Simulation summary

## ε-Bi2O3 (Pccn), Mg_Bi
r²SCAN with HSE06 band edges results
N_unpaired (q = +1): 0.00
N_unpaired (q = 0): 1
N_unpaired (q = -1): 0.00